r²SCAN predicts that LaYCu4 in C2/m has a bulk modulus B of 62 GPa. r²SCAN gives FeCr₁₇Si₃₆ in P4/mmm, tetragonal a bulk modulus B of 211 GPa. r²SCAN predicts that Ta₂TiSc₂Si₄ in Pnma, orthorhombic has a bulk modulus B of 152 GPa. r²SCAN gives Sc6Hf8N15 in I4/m a bulk modulus B of 242 GPa. r²SCAN predicts that Ir₃Zr₃SiP₂ in Pnma, orthorhombic has a bulk modulus B of 226 GPa. r²SCAN gives Sn₄Ba₅O₁₃ in P4/mmm, tetragonal a bulk modulus B of 139 GPa. r²SCAN+rVV10 gives Ba₅PS₃ in P2/m, monoclinic a bulk modulus B of 23 GPa. r²SCAN predicts that MnHgTeO₆ in Pna2₁, orthorhombic has a bulk modulus B of 162 GPa. r²SCAN+rVV10 predicts that Th₆GdPb₄LiCl₃₆ in P-3, trigonal has a bulk modulus B of 20 GPa. r²SCAN predicts that Ta₅CN₄ in R-3m, rhombohedral has a bulk modulus B of 352 GPa. r²SCAN+rVV10 predicts that OsNdSi in P4/nmm, tetragonal has a bulk modulus B of 91 GPa. r²SCAN predicts that Zr₂GeO₂S in P4/nmm, tetragonal has a bulk modulus B of 161 GPa.